Crystal, Space group, System, Functional, Remark, Result
alpha-quartz O2Si(0001), P3221, 5.5 Å thin film, DFT (PBEsol), "doubtful: the pseudopotential, basis or grid may have caused an error", ⟨dNN⟩ 1.586 angstrom; minimum nearest-neighbour distance 1.530 angstrom
B2CSe, R3m, "free-standing 2D crystal, 4-layer slab", rev-vdW-DF2, -, ⟨dNN⟩ 1.745 angstrom; vertical distance between the top and bottom atoms 20.61 angstrom; mean layer spacing 5.931 angstrom